{"compound": "ZrTaWSi6", "space_group": "P2, #3", "method": "RPBE", "D(E) averaged from about 0.2 eV below to about 0.2 eV above EF [states/eV per atom]": 0.306}